Simulation summary

crystal, symmetry, method, volume [Å^3/atom]
Cu4NiSn, "C2, #5", HSE06, 13